First-principles data

With ωB97M-V//ωB97X-D3(BJ), we obtain for gaseous OsOCl2 (name: dichlorooxoosmium) a weight of Os-centered 5d orbitals in the relaxed anion's excess-electron orbital of 66 %, a weight of O-centered 2p orbitals in the relaxed anion's excess-electron orbital of 25 %, a weight of Cl-centered 3p orbitals in the relaxed anion's excess-electron orbital of 5 % and a r.m.s. radius of the attached electron's orbital in the geometry-optimised anion of 1.4 Å.